Computed values

Crystal; Symmetry; System; Method; Remark; Electron affinity χ [eV]
Cs2NiH4; I4/mmm; (100) surface, 15.2 Å film; HSE06 hybrid DFT; -; 1.51
tetragonal YNbO4; I41/a; (101) surface, 4.7 Å film; HSE12s; -; 1.43
MgSnF6; R-3; (11-20) surface, 8.0 Å film; HSE12; -; 3.79
AsBaHMg; P3m1; (11-20) facet, 4.5 Å film; DFT (PBEsol); -; 2.27
AlAsIn4P4; I-4m2; (100) facet, 8.3 Å film; r2SCAN meta-GGA; -; 3.88
SeTeW; Pmmn; 2D slab, 1 layer; r2SCAN meta-GGA; -; 3.66
Mo2SSe2Te; Cm; 2D slab, 4 layers; r2SCAN+rVV10; doubtful; 4.13
C2SiTi; Pmc21; (110) facet, 11.4 Å film; DFT (PBEsol); -; 3.63
MoS7Se3W4; Cm; 2D slab, 1 layer; DFT-LDA; doubtful; 4.17
stannite Ag2CdGeSe4; -; (100) facet, 8.8 Å film; HSE06 hybrid DFT; -; 4.92
GeSi; Pmma; (100) facet, 7.8 Å film, hydrogen-capped; DFT-LDA; -; 3.63
F6Fr2RhTl; Fm-3m; (110) facet, 6.5 Å film; r2SCAN+SOC; -; 2.63
YScN2; R-3m; (10-10) surface, 3.8 Å film; HSE12; -; 1.55
AsSZr; Immm; (100) facet, 3.6 Å film; HSE06 hybrid DFT; doubtful; 3.65
Ba3N2OZn; P4/mmm; (110) facet, 8.6 Å film; HSE06 hybrid DFT; -; 1.38
CaO5Sr4; I4/m; (001) facet, 10.1 Å film; SCAN+rVV10; -; 0.95